| compound | symmetry | system | functional | result |
|---|---|---|---|---|
| SrCaPtAu | Amm2 | - | DFT-r2SCAN | maximum ρλ over the transport axes 31.3 ×10⁻¹⁶ Ω m² |
| Ca3MgNp2N6 | C2/m | - | DFT-r2SCAN | magnetization M 0.3 μB per atom |
| Ni2ZrSb | P6_3/mmc | - | DFT-r2SCAN | bulk modulus K 159 GPa |
| CsSbClF3 | I-42m | 121Sb Mössbauer spectroscopy | DFT-r2SCAN | chemical isomer shift of antimony with respect to InSb -6.10 mm/s; eQV_zz(Sb) 14.50 mm/s; electric field gradient Vzz at Sb -33.1 ×10²¹ V/m²; EFG asymmetry parameter η at the Sb site 0.01 |
| Li17Ag3Sn6 | P31m | - | DFT-r2SCAN | minimum silver–tin bond distance d_min 2.72 angstrom; minimum lithium–tin bond distance d_min 2.74 angstrom; shortest Li–Li bond length 2.76 angstrom; minimum lithium–silver bond distance d_min 2.77 angstrom |
| Ag2In3Sn4 | C2/m | - | DFT-r2SCAN | Ag 4d projected DOS at the Fermi level (states/eV per Ag atom) 0.059; In 5s projected DOS at the Fermi level (states/eV per In atom) 0.14; In 5p projected DOS at the Fermi level (states/eV per In atom) 0.29; Sn 5s projected DOS at the Fermi level (states/eV per Sn atom) 0.074; Sn 5p projected DOS at the Fermi level (states/eV per Sn atom) 0.50 |
| Rb4U3SnS12 | Im-3m | - | r2SCAN+rVV10 | E_above_hull 84 meV per atom; E_coh 4.44 eV atom⁻¹; D_calc 4.73 g/cm3; formation energy with SOC -1.374 eV atom⁻¹ |
| Na2PbNpF8 | Pmmm | - | DFT-r2SCAN | magnetization 0.20 T |
| Gd(SO4)(OH) | P2_1/c | - | r2SCAN shifted to the HSE06 gap | refractive index at 589 nm at 28° to the c axis 1.69; index of refraction at 589 nm along a principal axis tilted 50° from a 1.70; refractive index nb at 589 nm 1.71 |
| Sc(NH3)Br3 | P-1 | - | r2SCAN+rVV10 | bromine 4p occupation number per atom 5.4; DOS-weighted average of E − E_VBM over occupied Br 4p states -1.44 eV |
| La2Pd6As | R-3m | - | DFT-r2SCAN | La 5d projected DOS at the Fermi level (states/eV per La atom) 0.61; La 4f projected DOS at the Fermi level (states/eV per La atom) 0.071; Pd 4d projected DOS at the Fermi level (states/eV per Pd atom) 0.34; As 4s projected DOS at the Fermi level (states/eV per As atom) 0.096; As 4p projected DOS at the Fermi level (states/eV per As atom) 0.62 |
| Ba2Pd4AgGa3 | P-4m2 | - | DFT-r2SCAN | imaginary part of the interband dielectric function at 0.5 eV 58; imaginary part of the interband dielectric function at 0.75 eV 48; imaginary part of the interband dielectric function at 1 eV 33; imaginary part of the interband dielectric function at 1.25 eV 21; imaginary part of the interband dielectric function at 1.5 eV 19; imaginary part of the interband dielectric function at 2 eV 13 |
| GdRhCl6 | C2 | - | r2SCAN+rVV10 | magnetization M 0.9 μB per atom |
| LiMn2SbO6 | R3 | - | r2SCAN+U | electric field gradient Vzz at Li 0.075 ×10²¹ V/m²; EFG asymmetry parameter η at the Li site 0.00; modulus of the lithium nuclear quadrupole coupling e²Qq/h 0.073 MHz; max. NQR freq. (Li) 0.036 MHz; electric field gradient Vzz at Sb 3.27 ×10²¹ V/m²; EFG asymmetry parameter η at the Sb site 0.00 |
| Hg2Mn2SF6 | Fd-3m | - | r2SCAN+U | modulus of the Mn atomic spin moment with SO coupling 4.27 μ_B |
| KNaHg2Br6 | R-3 | - | r2SCAN+rVV10 | average volume per atom 34 A^3/atom |
| Na5AuAs2 | R-3m | - | DFT-r2SCAN | electron effective mass in the ab plane 0.47 m_0; electron effective mass along c 0.87 m_0 |
| TaW2Mo3 | P4/mmm | - | DFT-r2SCAN | mean Bader atomic volume of tantalum 15.1 Å3; mean Bader atomic volume of tungsten 16.7 Å3; mean Bader atomic volume of molybdenum 15.9 Å3 |
| Ca2Al3Si4 | Cmc2_1 | - | DFT-r2SCAN | unscreened intraband plasma energy 3.85 eV; smallest principal Drude plasma energy ħω_p 2.52 eV; lowest-energy plasmon 15.11 eV; Q_LSP (−ε′/ε″) at 633 nm 0.17; solar absorptance αs (opaque) 34 %; visible light transmittance of a 10 nm film 13 % |
| Ag3As11 | Cm | - | r2SCAN+rVV10 | electron density-of-states effective mass 0.23 m_0; conduction-band effective DOS at 300 K 2.7e+18 cm^-3; spacing of the two lowest CBs 0.65 eV; hole effective mass mp* 0.45 m_0; density of states effective mass of holes 0.56 m_0; valence band effective density of states Nv at 300 K 1e+19 cm^-3 |
| C18H15F4IrNO | P-1 | 193Ir Mössbauer spectroscopy | r2SCAN+rVV10 | Ir isomer shift relative to Ir metal -0.26 mm/s |
| BaAg5Se4 | Immm | - | r2SCAN+rVV10 | average volume per atom 24 A^3/atom |
| MnFe2AlC | C2/m | - | DFT-r2SCAN | electric field gradient Vzz at Mn -10.8 ×10²¹ V/m²; EFG asymmetry parameter η at the Mn site 0.25; modulus of the manganese nuclear quadrupole coupling e²Qq/h 85.9 MHz; max. NQR freq. (Mn) 25.5 MHz; electric field gradient Vzz at Fe -9.04 ×10²¹ V/m²; EFG asymmetry parameter η at the Fe site 0.35 |
| C6H4Cl2N2NiO | P2/c | - | r2SCAN+rVV10 | average nickel spin moment with its induced spin polarisation included 2 μ_B |